Computed values

cubic niobium(IV) carbide was studied in DFT-PBE, where its lattice parameter a equals 4.483 Å, its volumetric mass density equals 7.733 g cm⁻³, its mean nearest-neighbour distance equals 2.242 Å and its mean interatomic distance between carbon and its 6 nearest neighbouring atoms equals 2.242 Å. When NbC (Fm-3m) is measured, a = 4.469 Å (NaCl type, 293 K) and the density is 7.85 g/cm³ (face-centred cubic, theoretical density).
A neutral Ni-site vacancy (V$_\text{Ni}$) in orthorhombic PdNiSi$_2$ (Pmn2$_1$) (32-atom cell) was studied in DFT-PBE, where its density of states within about 0.4 eV of the Fermi energy equals 0.287 states/eV per atom.